Computed values

Formula; System; Method; Remark; Ga 1s binding energy shift in the initial-state approximation, relative to the Ga mean in the pristine film [eV]; Initial-state Ga 1s core-level shift (CLS) from the same atom's binding energy in the pristine structure [eV]
non-crystalline Ga2O3; "Ga atom (bonded to 5 O; 3.94 Å from the defect) at an O vacancy holding one H (charge +1; as H on metal; the missing O was bonded to 3 Ga; nearest metals Ga at 1.9 Å, Ga at 2.0 Å, Ga at 2.4 Å, Ga at 2.8 Å and Ga at 3.6 Å)"; r²SCAN; "not checked against measurements; a learned potential made the glass; without the cell's charged background, about 0.2 eV higher per unit of positive charge; with the core hole its sign may differ"; 0.04; 0.47
amorphous In-Ga-O with In:Ga = 1:5; "Ga atom (bonded to 4 O; 3.07 Å from the defect) at interstitial H (charge -1; as H on metal; nearest metals In at 1.7 Å, Ga at 2.3 Å, Ga at 2.7 Å, Ga at 2.9 Å and Ga at 3.0 Å)"; r²SCAN; "not checked against measurements; a learned potential made the glass; usually not the lowest form at this charge; includes a lasting rearrangement of the glass; without the cell's charged background, about 0.2 eV higher per unit of positive charge; with the core hole its sign may differ"; -0.33; -0.39
reduced-density amorphous InGaZnO4 (ρ = 5.53 g cm⁻³); "Ga atom (bonded to 4 O; 2.45 Å from the defect) at two interstitial H from a split H2 (charge 0; as one H on metal and a hydroxyl; the metals nearest to either H are Zn at 1.7 Å, Zn at 1.7 Å, Zn at 2.3 Å, Ga at 2.4 Å and Ga at 2.6 Å)"; r²SCAN; "not checked against measurements; a learned potential made the glass; with the core hole its sign may differ"; -0.34; 0.34
non-crystalline In–Ga–Zn oxide with [In]:[Ga]:[Zn] = 1:2:1; "Ga atom (bonded to 4 O; 3.27 Å from the defect) at interstitial H (charge -1; as a hydroxyl; nearest metals Ga at 2.5 Å, In at 2.7 Å, In at 3.0 Å, Ga at 3.1 Å and Zn at 3.1 Å)"; r²SCAN; "not checked against measurements; a learned potential made the glass; it may ionize in a larger cell; metals trap two of the electrons, and in HSE06 such forms are almost never as stable as charge +1; without the cell's charged background, about 0.2 eV higher per unit of positive charge; with the core hole its sign may differ"; -0.12; 0.18